First-principles data

According to PBEsol on r2SCAN geometries, P-for-Ni substitution in amorphous Ni60Nb40 (mean across local environments, one per site) (remark: the same calculation in r2SCAN missed its lab check; a learned potential made the glass; some hops differ from the host atom's; only 2 sites gave a value; sites were chosen for an easy hop of the host's atom) has a ΔEa vs Ni self-diffusion, vacancy hop (barrier difference − binding) of -0.25 eV.

According to DFT-r2SCAN, Si on Ni's site in amorphous Ni50Zr50 (mean over sites) (remark: this method missed its lab check; a learned potential made the glass; only 2 sites gave a value; sites were chosen for an easy hop of the host's atom) has a ΔEa vs Ni self-diffusion, vacancy hop (barrier difference − binding) of 0.24 eV.